Calculated properties

At the r²SCAN level, the recoil ejection of WCl from the surface of initially clean W(110) surface with Cl at a coverage of 7.1 × 10¹⁴ cm⁻² (outward kick normal to the surface on all of WCl including shared ligands, 10 W-W, 1 W-Cl, 2 Cl-W bonds to the surface, W 1.93 Å below the highest atom, A = 0.85 nm², T = 0 K) shows a mean Bader charge of the Cl bonded to it (before the kick) of -0.58 e and a mean Bader charge of the W bonded to it (before the kick) of 0.16 e.